Nb2Mo4IrRh (Pm) by DFT (PBEsol) -> density of states within about 0.4 eV of the Fermi energy 1.063 states/eV per atom, excess enthalpy over a mechanical mixture of Ama2 NbMo2Ir and Ama2 NbMo2Rh -1.475 meV/atom
Ir3Rh15Al16Ga2 (P1), middle pair by DFT (r2SCAN) -> minimum distance between the two gallium atoms 4.213 Å
Ba6In2O (P21/c), neutral vacant barium site (site 2 of 3), supercell of 36 atoms by DFT (r2SCAN) -> maximum displacement of a host atom from its unrelaxed position 1.191 Å
SrLaGa2 (P21/m), (010) facet, 8.7 Å thick by hybrid DFT (HSE06) -> density of states within about 0.2 eV of the Fermi energy 0.646 states/eV per atom
SnHgS2 (P3m1), substitutional arsenic on the sulfur site (site 1 of 2), site fraction 1/18 by DFT-LDA (remark: doubtful: it includes the strain energy of another functional's geometry) -> substitution energy 1.48 eV
Mg3Sc4Al (P4/mmm), (110) surface, 12.3 Å film by DFT (r2SCAN) -> E_surf 1.25 J m⁻²
AgBC4N4 (P-43m), substitutional ruthenium on the silver site, site fraction 1/4 by DFT (PBEsol) -> calculated gap between the highest occupied and lowest unoccupied levels 1.271 eV
D024 TiPd3 by r²SCAN+SOC -> density of states within about 0.4 eV of the Fermi energy 0.451 states/eV per atom
Sn3P2Se6 (P-3) by TM -> cell volume per atom 26.5 Å³/atom
GeBi2Te4 (R-3m), substitutional phosphorus on the bismuth site, site fraction 1/8 by optB88-vdW (remark: doubtful: it includes the strain energy of another functional's geometry) -> substitution energy 1.14 eV
Ti3Pt2Zn (Pmma) by DFT-LDA -> density of states within about 0.4 eV of the Fermi energy 0.968 states/eV per atom
HgZnSeTe (R3m), substitutional thallium on the mercury site (next to 3 Se and 1 Te), site fraction 1/8 by DFT (r2SCAN) -> lattice parameter a 4.365 Å, lattice parameter c 42.77 Å, mean dopant-site bond length (CN = 4) 2.850 Å, change in average atomic volume 1.423 %
ScGaAlInN4 (Pm) by DFT (PBEsol) -> formation energy per atom -0.86 eV atom⁻¹
IrRhCoAl3 (P4mm) by hybrid DFT (HSE06) -> density of states within about 0.4 eV of the Fermi energy 0.171 states/eV per atom, degree of spin polarisation around E_F 21.49 %, largest local magnetic moment (spin contribution) 1.321 μB
DyTi2InGa3 (Fmm2) by PET-OMat-S (machine-learned potential) -> formation energy per atom -0.45 eV atom⁻¹
ZrSHCl (R3m), 2D sheet, 1L by rev-vdW-DF2 -> formation energy per atom -1.43 eV atom⁻¹